Computed values

compound & case & method & remark & result \\
\hline
hydrogen interstitial close to the amorphous Al$_2$O$_3$/amorphous SiO$_2$ interface & depth of 1.5 Å in amorphous Al$_2$O$_3$ from interface 1, 1 O neighbor(s) in charge state +1, 2 Al neighbor(s) in charge state -1 & TASK & one site in one model; the H stays a proton, with its electrons on the stack's own atoms; its depth differs with its charge; the same calculation in HSE06 missed its lab check & effective Hubbard correlation energy U of the defect at charge 0 -3.81 eV \\
interstitial C near the interface of nitrided SiO2 on the polar faces of 4H-SiC & 5.9 Å into the 4H-SiC from interface 1, the Si face, (0001), of 4H-SiC against nitrided SiO2, bonded to 1 C + 2 Si at charge +2, bonded to 1 C + 3 Si at charge -2 & r2SCAN & one site in one model; its rebonding leaves an atom further out short of a bond; the same calculation in HSE06 missed its lab check & effective Hubbard correlation energy U of the defect at charge 0 0.89 eV; effective Hubbard correlation energy U of the defect at charge -1 0.04 eV \\
indium on the hafnium site near the interface of a-HfO$_2$ on a-InGa$_3$Zn$_2$O$_8$ & z = 5.7 Å into a-HfO$_2$ (z = 0 at interface 1), bonding neighbors: 7 O & r2SCAN & one site in one model; involves a charge at which the stack's own anions bond to each other; the same calculation in HSE06 missed its lab check & effective Hubbard correlation energy U of the defect at charge 0 -0.38 eV \\
vacant oxygen site near the boundary between (11-20)-oriented ZnO and its amorphous Al$_2$O$_3$ overlayer & 2.3 Å from the interface 1 plane, in ZnO, coordinated to 4 Zn & HSE06 & one site in one model; this method missed its lab check & effective Hubbard correlation energy U of the defect at charge +1 -0.53 eV \\
O interstitial in amorphous In-Ga-Zn-O (In:Ga:Zn = 2:1:3) & at a site where it rests at charge 0 as a peroxide ion, with O bonded to Zn at 1.95 Å, Zn at 2.13 Å, In at 2.24 Å, and O bonded to Zn at 2.02 Å, Ga at 2.16 Å, Zn at 2.47 Å & HSE06 (relaxed in HSE06) & a learned potential made the glass; not checked against measurements, and a related check on crystals missed; one site in one model; a lower form of another sort isn't counted & effective U parameter (correlation energy) -1.39 eV \\
oxygen interstitial close to the amorphous ZrO$_2$/amorphous SiO$_2$ interface & amorphous ZrO$_2$ layer, 0.6 Å away from interface 1, bonded to 2 oxygen when the charge is +2, and to 2 silicon and 1 zirconium when it is -2 & HISS & one site in one model; includes a wider rearrangement of the stack; the defect moves or rebonds away from this site; not converged with the cell's size; its depth differs with its charge; the same calculation in HSE06 missed its lab check & effective Hubbard correlation energy U of the defect at charge 0 0.71 eV \\
oxygen interstitial close to the amorphous HfO$_2$/amorphous Al$_2$O$_3$ interface & 1.9 Å deep in a-Al$_2$O$_3$ from interface 1, coordination 1 Al + 2 Hf (q = +2), 2 Al + 1 Hf (q = -2) & r2SCAN & one site in one model; the defect moves or rebonds away from this site; not converged with the cell's size; its depth differs with its charge; the same calculation in HSE06 missed its lab check & effective Hubbard correlation energy U of the defect at charge -1 -0.84 eV \\
interstitial H near the interface of amorphous SiO2 on β-Ga2O3(-201) & 5.2 Å into the β-Ga2O3 from interface 1, bonded to 1 O at charge +1, bonded to 1 Ga at charge -1 & HSE06 & one site in one model; the H stays a proton, with its electrons on the stack's own atoms; its depth differs with its charge; this method missed its lab check & effective Hubbard correlation energy U of the defect at charge 0 -1.82 eV \\
B_Si point defect near the interface of SiO$_2$ on Si$_3$N$_4$ & interface 2, depth 0.8 Å into a-SiO$_2$, CN(N) = 1, CN(O) = 3 & TASK & one site in one model; the same calculation in HSE06 missed its lab check & effective Hubbard correlation energy U of the defect at charge 0 1.22 eV \\
near-interface V_W in a-HfO$_2$/1L WSe$_2$ & distance 3.2 Å from interface 1 into the WSe$_2$ monolayer, site bonded to 6 Se atoms & TASK & one site in one model; the carrier is trapped on other atoms nearby; the defect moves or rebonds away from this site; not converged with the cell's size; the same calculation in HSE06 missed its lab check & effective Hubbard correlation energy U of the defect at charge +2 0.46 eV \\
H interstitial near the interface of fully strained In$_{0.5}$Ga$_{0.5}$As on InP(001) & in InP, 3.4 Å from interface 1, +1 charge state attached to 1 P, -1 charge state attached to 1 In & HISS & one site in one model; its depth differs with its charge; the same calculation in HSE06 missed its lab check & effective Hubbard correlation energy U of the defect at charge 0 -0.68 eV \\
V_Al near the Si$_3$N$_4$/Al$_{0.25}$Ga$_{0.75}$N interface on the polar faces of Al$_{0.25}$Ga$_{0.75}$N & 3.2 Å deep in Al$_{0.25}$Ga$_{0.75}$N, measured from interface 1 (metal-polar (0001) face of Al$_{0.25}$Ga$_{0.75}$N against Si$_3$N$_4$), 4 N neighbours & HSE06 & one site in one model; the defect moves or rebonds away from this site; this method missed its lab check & effective Hubbard correlation energy U of the defect at charge -1 0.40 eV \\
an Al vacancy near the interface of SiO2 on the polar faces of Al0.25Ga0.75N & 5.8 Å into the Al0.25Ga0.75N from interface 1, the metal face, (0001), of Al0.25Ga0.75N against SiO2, at a site bonded to 4 N & HISS & one site in one model; the defect moves or rebonds away from this site; not converged with the cell's size; an unsure charge correction; a broken-symmetry spin state; the same calculation in HSE06 missed its lab check & effective Hubbard correlation energy U of the defect at charge +2 -0.39 eV \\
interstitial oxygen close to the interface of a-Al$_2$O$_3$ on 1L MoS$_2$ & in amorphous Al$_2$O$_3$, 5.5 Å away from interface 1, relaxed coordination 2 × Al + 1 × O in charge state +1 and 3 × Al in charge state -2 & TASK & one site in one model; its depth differs with its charge; the same calculation in HSE06 missed its lab check & effective Hubbard correlation energy U of the defect at charge 0 1.08 eV \\
indium on the silicon site near the interface of a-SiO$_2$ on a-InGaZnO$_4$ & z = 1.4 Å into a-SiO$_2$ (z = 0 at interface 1), bonding neighbors: 4 O & TASK & one site in one model; the same calculation in HSE06 missed its lab check & effective Hubbard correlation energy U of the defect at charge 0 -0.19 eV \\
interstitial hydrogen near the interface of an Al$_2$O$_3$ layer on In-terminated InP(001) & 0.7 Å into the amorphous Al2O3 from interface 2, the lower cation-terminated (001) face of InP against Al2O3, bonded to 1 O at charge +1, bonded to 1 In at charge -1 & HISS & one site in one model; includes a wider rearrangement of the stack; the H stays a proton, with its electrons on the stack's own atoms; its depth differs with its charge; the same calculation in HSE06 missed its lab check & effective Hubbard correlation energy U of the defect at charge 0 -1.70 eV \\
nitrogen vacancy (V_N) in the vicinity of the Al$_2$O$_3$/Al$_{0.25}$Ga$_{0.75}$N(0001) interface & Al$_2$O$_3$ on Ga-face Al$_{0.25}$Ga$_{0.75}$N(0001), interface 1, 1.5 Å deep in the Al$_{0.25}$Ga$_{0.75}$N, 1 Al + 3 Ga neighbours & r2SCAN & one site in one model; the defect moves or rebonds away from this site; a lower state of another sort isn't counted; not converged with the cell's size; the same calculation in HSE06 missed its lab check & effective Hubbard correlation energy U of the defect at charge +2 0.03 eV \\
aluminum on the indium site near the interface of a-Al$_2$O$_3$ on a-In$_3$GaZn$_2$O$_8$ & z = 0.1 Å into a-Al$_2$O$_3$ (z = 0 at interface 1), bonding neighbors: 5 O & HSE06 & one site in one model; involves a charge at which the stack's own anions bond to each other; this method missed its lab check & effective Hubbard correlation energy U of the defect at charge +1 -0.48 eV \\
interstitial H atom close to the interface of HfO$_2$/SiO$_2$ with Si$_{0.5}$Ge$_{0.5}$(001) pseudomorphically strained to Si & 0.6 Å into the amorphous SiO2 from interface 1, the upper (001) face of Si0.5Ge0.5 against SiO2, bonded to 1 Ge + 1 Si at charge +1, bonded to 1 Si at charge -1 & HISS & one site in one model; its rebonding leaves an atom further out short of a bond; its depth differs with its charge; the same calculation in HSE06 missed its lab check & effective Hubbard correlation energy U of the defect at charge 0 0.23 eV \\
Ga_As defect near the Al$_2$O$_3$/In$_{0.5}$Ga$_{0.5}$As(001) interface with cation termination & 4.7 Å in from the Al$_2$O$_3$-covered, cation-terminated bottom (001) surface of In$_{0.5}$Ga$_{0.5}$As, interface 2, site coordinated to 2 Ga and 2 In & r2SCAN & one site in one model; not converged with the cell's size; the same calculation in HSE06 missed its lab check & effective Hubbard correlation energy U of the defect at charge +1 0.23 eV; effective Hubbard correlation energy U of the defect at charge 0 0.35 eV; effective Hubbard correlation energy U of the defect at charge -1 0.38 eV \\
Te on Si's site near the interface of pseudomorphic Si0.75Ge0.25 on Si(001) & 2.0 Å into the Si from interface 1, at a site bonded to 4 Si & TASK & one site in one model; the same calculation in HSE06 missed its lab check & effective Hubbard correlation energy U of the defect at charge +1 0.30 eV \\
O vacancy near the amorphous La$_2$O$_3$/amorphous SiO$_2$ interface & interface 1, depth 0.5 Å into a-La$_2$O$_3$, CN(La) = 2, CN(Si) = 1 & HSE06 & one site in one model; a nearby site is lower; a lower state of another sort isn't counted; not converged with the cell's size; a lower structure may be missing; this method missed its lab check & effective Hubbard correlation energy U of the defect at charge +1 0.95 eV \\
germanium vacancy close to the Ge(001)/SiO$_2$ interface & Δz = 4.9 Å into Ge from interface 1, site with coordination 4 (all Ge) & HISS & one site in one model; a nearby site is lower; a lower state of another sort isn't counted; not converged with the cell's size; the same calculation in HSE06 missed its lab check & effective Hubbard correlation energy U of the defect at charge -3 0.42 eV \\
interstitial H near the interface of nitrided SiO2 on Si0.75Ge0.25(110) strained to Si & 5.1 Å into the amorphous SiO2 from interface 2, bonded to 1 O at charge +1, bonded to 1 Si at charge -1 & TASK & one site in one model; its depth differs with its charge; the same calculation in HSE06 missed its lab check & effective Hubbard correlation energy U of the defect at charge 0 -1.69 eV \\